Computed values

formula  space group  case  theory  remark  substitution energy [eV]
Ga2Al4N3P3  Cm  Fe substituting for Ga (4-fold site), 1 in 4  vdW-DF2  doubtful: it includes the strain energy of another functional's geometry  1.15
ordered W<sub>0.5</sub>Mo<sub>0.5</sub>S<sub>1.25</sub>Te<sub>0.75</sub>  P3m1, No. 156  substitutional bismuth impurity at the tellurium site (site 3 of 3), 1/9 substitution  r²SCAN+D3(BJ)  -  1.30
MgTaNi<sub>2</sub>  P4/mmm, No. 123  substitutional niobium impurity at the tantalum site, 1/8 substitution  PBEsol  -  0.22
YB<sub>2</sub>C<sub>2</sub>  I4/mcm, No. 140  substitutional strontium impurity at the yttrium site, 1/8 substitution  HSE06  doubtful  1.09
HfGe<sub>2</sub>Si<sub>3</sub>N<sub>8</sub>  C2/m, No. 12  substitutional indium impurity at the silicon site (6-fold site), 1/6 substitution  HSE06  doubtful: it includes the strain energy of another functional's geometry  4.98
alpha-TiAu  -  substitutional zinc impurity at the gold site, 1/16 substitution  r2SCAN  -  0.47
ordered PtSe<sub>1.2</sub>Te<sub>0.8</sub>  P-1, No. 2  substitutional bromine impurity at the selenium site (site 2 of 3), 1/12 substitution  HSE06  doubtful: it includes the strain energy of another functional's geometry  0.77
ordered Mg<sub>0.25</sub>Cd<sub>0.25</sub>Hg<sub>0.5</sub>Te  I-42m, No. 121  substitutional zinc impurity at the mercury site, 1/8 substitution  N12  doubtful: it includes the strain energy of another functional's geometry  -0.45
PbSe2  I4/mcm  As substituting for Se, 1 in 16  r2SCAN  doubtful  0.85
rutile TiO2  P42/mnm  Ce substituting for Ti, 1 in 8  PBEsol  -  0.20
Ge3SiC  C2/m  P substituting for C, 1 in 6  PBEsol  -  -1.87
ω-tungsten diboride  -  substitutional tin impurity at the tungsten site, 1/16 substitution  PBEsol  -  5.35
CuBS2  I-42d  Zn substituting for B, 1 in 10  TM  doubtful: it includes the strain energy of another functional's geometry  0.11
antiperovskite Rb3AuO  Pm-3m  Cd substituting for Au, 1 in 7  PET-OMat-S (machine-learned potential)  -  1.14
L12 Pt<sub>3</sub>In  -  substitutional titanium impurity at the indium site, 1/8 substitution  LDA  doubtful: it includes the strain energy of another functional's geometry  -2.57
1T-ZrTe2  P-3m1  Lu substituting for Zr, 1 in 9  HSE06+D3(BJ)  doubtful: it includes the strain energy of another functional's geometry  -0.42
SrZn<sub>11</sub>  I4<sub>1</sub>/amd, No. 141  substitutional silver impurity at the zinc site (site 3 of 3), 1/22 substitution  PET-OMat-S (machine-learned potential)  -  0.01
Y<sub>3</sub>Pd<sub>2</sub>Zn  P4/mmm, No. 123  substitutional lithium impurity at the palladium site, 1/8 substitution  PBEsol  -  1.69
ordered In<sub>0.5</sub>Ga<sub>1.5</sub>NAs  Cmm2, No. 35  substitutional carbon impurity at the nitrogen site, 1/8 substitution  HSE06  -  1.49
La<sub>7</sub>RuPt<sub>4</sub>  Cm, No. 8  substitutional cobalt impurity at the platinum site (site 4 of 4), 1/12 substitution  MACE-MPA-0 (machine-learned potential)  -  2.30
WMoRhAl5  P4/mmm  Zn substituting for Al (next to 6 Al, 2 Mo, 2 Rh and 2 W), 1 in 20  r²SCAN-L  doubtful: it includes the strain energy of another functional's geometry  0.64
ZrCuSi<sub>2</sub>  P4/nmm, No. 129  substitutional gold impurity at the copper site, 1/8 substitution  PBEsol  -  0.38
rhombohedral antimony  R-3m, No. 166  substitutional hafnium dopant, 1/54 substitution  HSE06  doubtful: it includes the strain energy of another functional's geometry  0.80
Y<sub>3</sub>Cu<sub>8</sub>Ga  Cm, No. 8  substitutional tantalum impurity at the yttrium site (next to 12 Cu, 1 Ga and 3 Y), 1/9 substitution  HSE06  doubtful: it includes the strain energy of another functional's geometry  2.10
SnGe6Se3Te4  Cm  Cu substituting for Sn, 1 in 4  optB88-vdW  doubtful: it includes the strain energy of another functional's geometry  1.01
Ti<sub>3</sub>ZnN  Cmcm, No. 63  substitutional carbon impurity at the nitrogen site, 1/6 substitution  HSE06  -  1.85
SiC<sub>2</sub>N<sub>4</sub>  Pn-3m, No. 224  substitutional molybdenum impurity at the silicon site, 1/8 substitution  r2SCAN  -  3.31
Mg<sub>2</sub>MnO<sub>3</sub>  Immm, No. 71  substitutional gold impurity at the manganese site, 1/6 substitution  r²SCAN+rVV10  -  4.92
pyrite-type tin dioxide  Pa-3, No. 205  substitutional palladium impurity at the tin site, 1/8 substitution  r2SCAN  doubtful  4.33
NiAs-type titanium monoselenide  P6<sub>3</sub>/mmc, No. 194  substitutional manganese impurity at the titanium site, 1/18 substitution  PBEsol  doubtful: it relaxed to a cell whose proportions differ from the given one's by over 8%  2.11
NaNb3O8  Pmmn  Ta substituting for Nb (4-fold site), 1 in 12  r2SCAN  doubtful: two programs disagree under PBEsol  -0.60
Fe<sub>6</sub>Si  R-3m, No. 166  substitutional cobalt impurity at the iron site (next to 8 Fe), 1/24 substitution  r2SCAN  -  -0.18